Simulation summary

We ran r2SCAN on NpOS [No. 129] and found that its max. atomic spin moment ms is 3.131 Bohr magnetons. When the ZnNiHfMg(110) surface [No. 216] (d_slab = 4.4 Å) is calculated with PBEsol, the surface energy γ is 1.48 J m⁻². When the (110) surface of Ti3FeIr2 [P4/mmm] (6.2 Å film) is calculated with r²SCAN+rVV10, the magnetization M is 0.31 μB per atom. When U2AsN2 [No. 164] is calculated with MACE-MPA-0 (machine-learned potential), the volume per atom is 17.0 Å³ per atom.